Compound, Space group, Case, measured, Method, Result
VTiO3, #148, -, -, r²SCAN+rVV10, volumetric mass density 4.78 g/cm^3; decomposition energy (negative if stable) -36 meV/atom; E_coh per atom 6.72 eV/atom
LiKCs2Cl4, #122, -, -, r²SCAN+rVV10, volumetric mass density 2.94 g/cm^3; decomposition energy (negative if stable) 89 meV/atom; E_coh per atom 3.36 eV/atom
wurtzite ZnSe, -, -, "density = 5.26 g/cm³ (wurtzite, 300 K); ZnSe (phase not stated): cohesive energy = 125 kcal/mol (four-coordinate structure)", r2SCAN, volumetric mass density 5.26 g/cm^3; decomposition energy (negative if stable) -523 meV/atom; E_coh per atom 2.85 eV/atom
orthorhombic TaAgO3, -, -, TaAgO3 (perovskite type): density = 9.244 g/cm³ (X-ray cell volume), r2SCAN, volumetric mass density 9.23 g/cm^3; decomposition energy (negative if stable) 0 meV/atom; E_coh per atom 6.10 eV/atom
WScI6, #225, -, -, r²SCAN+rVV10, volumetric mass density 4.60 g/cm^3; decomposition energy (negative if stable) 416 meV/atom; E_coh per atom 3.06 eV/atom
Sn2Rh2La, #129, -, -, r2SCAN, volumetric mass density 8.86 g/cm^3; E_coh per atom 5.08 eV/atom; electronic DOS g(E_F) 0.63 per eV per atom
Mg3BO3F3, #176, -, density = 2.96 g/cm³ (nocerine), PBE, volumetric mass density 2.91 g/cm^3; decomposition energy (negative if stable) -21 meV/atom; E_coh per atom 5.43 eV/atom
Cr2O3F, #7, -, -, r²SCAN+U, volumetric mass density 4.81 g/cm^3; decomposition energy (negative if stable) 38 meV/atom
InMg, #123, -, -, r2SCAN, volumetric mass density 5.09 g/cm^3; decomposition energy (negative if stable) -27 meV/atom; E_coh per atom 2.19 eV/atom; electronic DOS g(E_F) 0.36 per eV per atom
Rb4BaU3O12, Fmm2, no spin, -, r²SCAN+rVV10, volumetric mass density 6.01 g/cm^3; E_coh per atom 5.89 eV/atom
Pt2TeI6, #2, -, -, r²SCAN+D4, volumetric mass density 6.27 g/cm^3; decomposition energy (negative if stable) 63 meV/atom
Al2CuTi, #123, -, -, r2SCAN, volumetric mass density 4.75 g/cm^3; decomposition energy (negative if stable) -8 meV/atom; E_coh per atom 4.35 eV/atom; electronic DOS g(E_F) 0.43 per eV per atom
CdGe2I6, #6, -, -, r²SCAN+D4, volumetric mass density 4.93 g/cm^3; decomposition energy (negative if stable) 58 meV/atom
2H-WSe2, -, -, density = 9.32 g/cm³, r²SCAN+D4, volumetric mass density 9.09 g/cm^3; decomposition energy (negative if stable) -617 meV/atom
CuBiOSe, #129, -, "density = 8.9 g/cm³ (ZrCuSiAs type, 298 K, theoretical density from lattice parameters)", r²SCAN+rVV10, volumetric mass density 8.95 g/cm^3; E_coh per atom 3.82 eV/atom
NbNaSe2, #194, -, -, r2SCAN, volumetric mass density 5.57 g/cm^3; E_coh per atom 4.34 eV/atom
MnTiP, #189, no spin, -, r2SCAN, volumetric mass density 6.03 g/cm^3; E_coh per atom 4.70 eV/atom; electronic DOS g(E_F) 0.719 per eV per atom
FeLaCaO4, #129, -, -, r²SCAN+U+rVV10, volumetric mass density 5.46 g/cm^3; decomposition energy (negative if stable) 65 meV/atom
Lu2BiO4I, P4/nmm, -, -, PBE, volumetric mass density 8.63 g/cm^3; decomposition energy (negative if stable) 116 meV/atom; E_coh per atom 5.53 eV/atom
RuP, #198, no spin, RuP (Pnma): density = 8.194 g/cm³ (x-ray), r2SCAN, volumetric mass density 8.43 g/cm^3; E_coh per atom 5.23 eV/atom; electronic DOS g(E_F) 0.039 per eV per atom
N2S3O, #4, -, -, r²SCAN+D4, volumetric mass density 2.03 g/cm^3; decomposition energy (negative if stable) 400 meV/atom
Ag3Li2KS3, #182, -, -, r²SCAN+rVV10, volumetric mass density 4.20 g/cm^3; E_coh per atom 3.30 eV/atom
Pt5ZrHf2Sc2, #63, -, -, r2SCAN, volumetric mass density 13.41 g/cm^3; decomposition energy (negative if stable) 15 meV/atom; E_coh per atom 6.73 eV/atom; electronic DOS g(E_F) 0.60 per eV per atom
CsFeC2O6, #167, -, -, r2SCAN, volumetric mass density 3.65 g/cm^3; E_coh per atom 5.42 eV/atom
Sr2Ge5S12, #1, -, -, r2SCAN, volumetric mass density 3.10 g/cm^3; decomposition energy (negative if stable) 81 meV/atom; E_coh per atom 3.85 eV/atom
Hg2Li5As3Se12, #7, -, -, r2SCAN, volumetric mass density 4.78 g/cm^3; decomposition energy (negative if stable) 41 meV/atom; E_coh per atom 2.72 eV/atom
Cd2Ba5Li4S9, #160, -, -, r²SCAN+rVV10, volumetric mass density 3.93 g/cm^3; decomposition energy (negative if stable) 86 meV/atom; E_coh per atom 4.17 eV/atom
ThMgI5Br, #1, -, -, r²SCAN+U+rVV10, volumetric mass density 4.64 g/cm^3
BiGd2, #194, -, -, PBE, volumetric mass density 9.68 g/cm^3; decomposition energy (negative if stable) 99 meV/atom; E_coh per atom 3.87 eV/atom; electronic DOS g(E_F) 1.50 per eV per atom
AuAgF4, #140, -, -, r²SCAN+rVV10, volumetric mass density 7.36 g/cm^3; decomposition energy (negative if stable) -80 meV/atom; E_coh per atom 3.05 eV/atom
TlMnRhSe3, P63mc, -, -, r2SCAN, volumetric mass density 7.06 g/cm^3; decomposition energy (negative if stable) 27 meV/atom; E_coh per atom 3.68 eV/atom
Mn3K4O8, #224, -, -, r²SCAN+U, volumetric mass density 3.24 g/cm^3; decomposition energy (negative if stable) 166 meV/atom